First-principles data

wurtzite ZnO [P63mc], As on Zn's site, charge +2, spin 1/2, about C3v symmetry, nucleus: Zn with 4 O at 1.93 to 2.09 Å, 3.33 Å from the atom with the most spin, mean of 6 alike | DD-PBE0 on HSE06 geometries (remark: this charge is never the stable one) | eQV_zz/h (⁶⁷Zn) 23.8 MHz | Voronoi spin population of the atom 0.008 electrons